First-principles data

## In2SeS [P3m1], under an applied pressure of 4.5 GPa
PBE+D3(BJ) results
ΔV/V: -10.36 %

## 39R-silicon carbide, uniaxial strain ε = +1.5% along [0001]
PBEsol results
mean transverse strain ε_trans: -0.132 %

## Co2PtNiSi4 [Pm], +2.25% shear strain between [100] and [010]
PBE results
average distance from each atom to its closest neighbor: 2.297 Å
shortest Pt–X distance (X in the first shell): 2.398 Å
longest Pt bond length in the first coordination shell: 2.856 Å

## Ru4CoNiAl6 [Cmmm], -1% biaxial strain parallel to (001)
PBEsol results
cell volume per atom: 12.5 Å³/atom

## potassium bifluoride [I4/mcm], uniaxial strain ε = -0.75% along [100]
LDA results
wavenumber of the lowest-lying optical phonon at the Brillouin zone centre (negative if imaginary): 100.5 1/cm
average ε∞: 2.029
orientationally averaged refractive index in the long-wavelength limit: 1.424
experiment: unstrained KHF2 (I4/mcm): refractive index 1.327 (at 589 nm, least principal value)

## NbSi3C2Ge2 [P3m1]
rev-vdW-DF2 results
density of electronic states g(E) within roughly 0.2 eV on either side of the Fermi level: 0.374 states/eV per atom

## Si2GeO6 [C222]
PBE+D3(BJ) results
calculated smallest direct gap: 4.691 eV

## HgZnTe2 [P3m1], +1% uniaxial strain along [0001]
Stillinger-Weber (force field) results
remark: without LO-TO splitting
highest phonon wavenumber at q = 0 (without LO–TO splitting): 264 1/cm